DFT results

According to DFT (r2SCAN), Co in an interstitial position in AlTi3C4 (space group Pm-3m, cubic) (remark: with the framework broken) has a Co binding energy (one added atom) of -1.86 eV.

According to DFT (r2SCAN), interstitial Co in Ta3Ge (space group I-4) has a Co binding energy (one added atom) of -2.13 eV, an effective volume of one added cobalt atom of 12.2 Å3 and a total magnetic moment of the cell with one extra Co atom relative to the pristine cell of 0.00 μB.